Computed values

ZrP (Fm-3m), r2SCAN structure; LAK + Boltzmann transport with a constant mean free path (remark: the same calculation in r2SCAN missed its lab check); apparent carrier density 1/(e·abs(⟨R_H⟩)) at 295 K 3.34 ×10²² cm⁻³; μ_Hall/ℓ (T = 295 K, MFP ℓ in nm) 1.97 cm²/Vs
bare Si(001)-(2×1) surface, biaxial strain −1.5%, reaction S (adatom) + Si (top layer) → S (top layer) + Si (adatom) (an adatom's exchange into the top layer), 2.29 nm² surface cell; RPBE//r2SCAN+rVV10 (remark: not checked against measurements; a bare dimer is flat rather than buckled in some state); energy change of the reaction 0.76 eV; ΔE_r to the product at the lowest-energy site found 0.58 eV
gas-phase reaction Ge(OH) → Ge + OH; r2SCAN-D4//PBE0-D3(BJ) (remark: not checked against measurements); bond dissociation enthalpy (BDE) at 298 K 406.9 kJ mol⁻¹
polar orthorhombic (Pca21) HfO2 with Ca on 6.25% of the cation sites and compensating vacancies on 3.12% of the O sites, (111) film at +2% biaxial strain, one quasi-random Hf30Ca2O62 cell; r2SCAN+rVV10; effective coordination number of calcium 5.9; average bond distance of Ca to its bonded neighbors 2.322 Å; effective coordination number of hafnium 6.5; average bond distance of Hf to its bonded neighbors 2.132 Å; effective coordination number of oxygen 3.3; average bond distance of O to its bonded neighbors 2.138 Å
one Mo atom on free-standing monolayer h-BN with a six-atom hole (one ring) whose 6 rim atoms each carry one H; HSE06+rVV10 on r2SCAN+rVV10 geometries (remark: the same calculation in r2SCAN+rVV10 missed its lab check; the top is a crossing of two electronic states); E_TS (through-sheet penetration, free atom = 0) 0.52 eV; ΔE_TS for passing through the sheet (ref. adatom on pristine sheet) 0.75 eV
Ir_n (n = 2) on an α-cristobalite SiO2(101) slab with 4.9 surface Si-H bonds per nm², lowest-energy configuration found, surface reaction allowed; DFT-PBEsol (remark: the same calculation in r2SCAN+rVV10 missed its lab check; it reacts with the surface, and a lower structure may well be missing); energy per atom relative to the bulk metal 2.90 eV; cohesive energy per atom of the adsorbed cluster, including its bonding to the surface, vs. free atoms (positive = bound) 5.47 eV
WCl5 adsorbed on bare monoclinic ZrO2(-111), coverage 0.75 per nm², reacted: split into WCl4 (on O and Zr) and Cl (on Zr), 1 W-Cl bond opened; rev-vdW-DF2//r2SCAN+rVV10 (remark: not checked against measurements; other products may be lower); adsorption energy of the reacted state relative to the gas-phase molecule (negative if exothermic) -3.36 eV
gaseous Al(SH), name: (sulfanyl)aluminium; ωB97M-V//ωB97X-D3(BJ); cation relaxation energy (E_relaxed − E_neutral geometry) -0.02 eV
the gas-phase reaction SnF2(OH)2 → SnF2(OH) + OH; a collision-limit estimate on CCSD(T)//PBE0-D3(BJ) (remark: not checked against measurements); log10 of the upper-bound first-order rate constant (s⁻¹) in the high-pressure limit at 200 °C -22.7; log10 of the upper-bound first-order rate constant (s⁻¹) in the high-pressure limit at 300 °C -15.6; log10 of the upper-bound first-order rate constant (s⁻¹) in the high-pressure limit at 400 °C -10.6
amorphous In-Ga-Zn-O (In:Ga:Zn = 5:1:3), O atom (neighbours Zn at 1.92 Å (which has 4 O), Ga at 1.94 Å (5 O), In at 2.19 Å (5 O), In at 2.35 Å (6 O); 3.21 Å from the defect) at an O vacancy (charge +2; the missing O was bonded to 1 Ga and 2 Zn; nearest metals Zn at 2.4 Å, Ga at 2.5 Å, Zn at 2.7 Å, Zn at 3.0 Å and Zn at 3.4 Å); DFT-r2SCAN (remark: such values missed their lab check; a learned potential made the glass; includes a lasting rearrangement of the glass); ¹⁷O NMR quadrupolar coupling parameter C_Q -1.98 MHz; asymmetry parameter of the nuclear quadrupole interaction 0.26
the gas-phase protolysis RhCl3 + HI → RhCl2I + HCl; CCSD(T)//ωB97X-D3(BJ) (remark: the same calculation in ωB97M-V missed its lab check on activation energies; a ground state's spin is unsure); activation enthalpy at 298 K relative to the separated reactants on the singlet surface -51.3 kJ mol⁻¹
reaction Mo(CH2CHCH2)Cp(CO)2* → Mo(CH2CHCH)Cp(CO)2* + H* on Mo(110) precovered with 4.6 H per nm², surface cell area 1.75 nm²; harmonic transition-state theory on rev-vdW-DF2 (remark: this method missed its lab check on clean surfaces' barriers; a bond is so stretched that an adsorbate may be little more than its pieces; an adsorbed state may be short-lived; may be too fast, as any rise to the separated fragments isn't counted); log10(k_1/s⁻¹), forward step, T = 200 °C 8.3; log10(k_1/s⁻¹), forward step, T = 300 °C 9.2; log10(k_1/s⁻¹), forward step, T = 400 °C 9.8
single Ni adatom on bare Ti-terminated TiN(111); transition-state theory on r2SCAN+rVV10 with rev-vdW-DF2's prefactor (remark: this method missed its lab check on barriers; the program warned about an electronic state; the slab's magnetism may be an artefact); hop frequency per pathway in the easiest direction at 25 °C 9.5e+09 s⁻¹; hop frequency per pathway in the easiest direction at 100 °C 2.8e+10 s⁻¹; hop frequency per pathway in the easiest direction at 250 °C 9.5e+10 s⁻¹
substitutional K on the Ta site in amorphous Ru50Ta50, mean of the per-site values; PBEsol on r2SCAN geometries (remark: not checked against measurements; a learned potential made the glass; only 2 sites gave a value); E_f of the substitutional defect relative to bulk K and bulk Ta 5.17 eV
hexafluoroacetylacetone (enol) adsorbed on Si(100)-(2×1), with one Cl on each dimer atom, associative (non-dissociative) adsorption at 0.85 nm⁻²; HSE06-D3//r2SCAN+rVV10 (remark: not checked against measurements); E_ads (negative for stable adsorption) -0.36 eV
one Co atom dissolved in the fluorosilicate dielectric (SiOF) with 7% F, charge state -1, ground-state site in each structural model, averaged over models; DFT-r2SCAN (remark: the glass is a bond-switching model); Bader charge on the Co atom 0.41 e; total magnetisation 2 μ_B
Si-N bond breaking by HF(aq) in SiCN modeled as a Si(CH3)(OH)2-NHSiH3 cluster, explicit solvation by 3 further H2O, 1 mol dm⁻³ etchant, by an associative mechanism; r2SCAN-D4/SMD//B3LYP-D4 (remark: this method missed its lab check; ωB97M-V's Si-N barriers are far below those from measured etch rates); Δ‡G at 25 °C (greatest increase from the reactants or any preceding local minimum) 44.9 kJ mol⁻¹; log10 of the per-bond transition state theory rate in s⁻¹ at 25 °C in 1 M etchant 4.9
β-Si3N4 (0001) with surface densities of 6.0 nm⁻² for NH2 and 6.0 nm⁻² for NH, C atom (in a molecule with no bond to the surface; bonded to 3 H and C) of intact adsorbed acetic acid, surface coverage 0.67 nm⁻²; HSE06 ΔSCF on r2SCAN+rVV10 geometries (remark: not checked against measurements); ΔE_B(C 1s) relative to C coordinated by 3 H and one C in AcOH gas -1.89 eV
aqueous oxidation of the Si-Si bond of SiH(OH)-Si on an edge of a ten-atom cage cut from silicon and capped with H, as on a (100) face (a cluster model of silicon) by peracetic acid, microsolvated by 3 additional H2O, c(etchant) = 1 mol/L, oxidation in multiple steps; r2SCAN-D4/SMD//B3LYP-D4 (remark: this method missed its lab check; the change with temperature is unreliable; a lower path may exist); log10 of the per-bond transition state theory rate in s⁻¹ at 80 °C in 1 M etchant 2.3
the gas-phase dissociative ionization e⁻ + Zr(OH)4 → Zr(OH)3⁺ + OH + 2 e⁻; ωB97M-V//ωB97X-D3(BJ) (remark: not checked against measurements); thermochemical threshold E_th(0 K) 11.71 eV
low-density non-crystalline InGaZnO4 (mass density 4.75 g/cm³), Ga atom (neighbours O at 1.83, 1.86, 1.86 and 1.86 Å; nearest metal In at 2.99 Å; 4.88 Å from the defect) at an O vacancy (charge +1; the missing O was bonded to 2 In and 1 Ga; nearest metals In at 1.8 Å, Ga at 2.0 Å, Zn at 3.0 Å, In at 3.1 Å and Ga at 3.4 Å); HSE06 on r2SCAN geometries (remark: not checked against measurements; a learned potential made the glass; this method's Ga and In couplings were 30 to 70% too small in two measured radicals; the isotropic part lacks core polarization; this form is never the stable one in HSE06); ⁶⁹Ga isotropic hyperfine coupling constant 23.6 MHz; smallest-magnitude principal value of the ⁶⁹Ga hyperfine tensor 21.6 MHz; principal ⁶⁹Ga hyperfine coupling constant of intermediate magnitude 21.9 MHz; principal value of A(⁶⁹Ga) with the largest magnitude 27.1 MHz
Cd adatom on free-standing graphene with a hexavacancy (one six-membered ring missing) whose 6 rim atoms are replaced by O; RPBE on r2SCAN+rVV10 geometries (remark: not checked against measurements); out-of-plane migration barrier through the layer from the landing site 1.15 eV
AlCpCl2 adsorbed on Al/Sc-terminated Al3Sc(111); r2SCAN+rVV10//rev-vdW-DF2 (remark: the same calculation in rev-vdW-DF2 missed its lab check on binding energies; some starts fell apart, so it may be short-lived); harmonic ΔG_ads at 200 °C, 10 Pa -0.58 eV; harmonic ΔG_ads at 300 °C, 10 Pa -0.32 eV; harmonic ΔG_ads at 400 °C, 10 Pa -0.06 eV
aqueous cleavage of the Ga-N bond of Ga(OH)2(H2O)-NHGa(OH)2(H2O) (a cluster model of GaN) by H2O2 (keeping its O-O bond), 3 additional explicit waters, etchant concentration 1 mol/L, via initial coordination of the entering group to the metal; ωB97M-V/SMD//B3LYP-D4 (remark: this method missed its lab check; includes the metal's uptake of water; the metal may hold too few waters; forms with a further bridge, which can be much lower, were left out); reactant-complex free energy at 25 °C, referenced to the free reactants -4.2 kJ mol⁻¹; first transition-state free energy with respect to infinitely separated reactants (gallium–oxygen bond formation and hydrogen transfer, 25 °C) 30.9 kJ mol⁻¹; ΔG of the intermediate vs. separated reactants (bond intact, new ligand other than H2O on the metal, 25 °C) -0.6 kJ mol⁻¹; ΔG(isolated reactants → transition state 2) for cleavage of the Ga–N bond at 25 °C 64.3 kJ mol⁻¹; product-complex free energy at 25 °C, referenced to the free reactants -10.5 kJ mol⁻¹